Simulation summary

When Hf2SnO5 [#38] is calculated with r2SCAN, the theoretical band gap is 2.5 eV.
When In2GaAlP4 [#82] is calculated with r2SCAN, the net magnetic moment is 0.0 μB/atom.
We ran r2SCAN on ZrTaCN [#123] and found that its volume is 12 Å³/atom.
When Mg2RhB6 [#51] is calculated with r2SCAN, the density is 4.27 g/cm³, the energy above competing phases is 41 meV/atom, the cohesive energy is 5.37 eV/atom and the states at Fermi level is 0.21 per eV per atom.
When Mg4Se3S [R3m] is calculated with r2SCAN+rVV10, the volume is 25 Å³/atom.
When PdZrCl6 [#2] is calculated with HSE06+D3, the formation energy is -1.4 eV/atom.
We ran PET-MAD, harmonic (on a structure that the potential relaxed and DFT didn't) on GeBr5Cl [#1] (element: Cl) and found that its lowest optical phonon at Γ (negative if imaginary) by a learned potential is 19 cm⁻¹, its highest phonon at Γ without the LO shift by a learned potential is 400 cm⁻¹, its lowest phonon among the waves that double the cell (negative if imaginary) by a learned potential is 11 cm⁻¹, its most imaginary phonon (negative, or 0 if there is none) by a learned potential is 0 cm⁻¹, its top of the phonon spectrum by a learned potential is 404 cm⁻¹ and its mean phonon frequency by a learned potential is 118 cm⁻¹.
We ran PBE on Na3Li2Bi4 [I4/mmm] and found that its volume is 26 Å³/atom.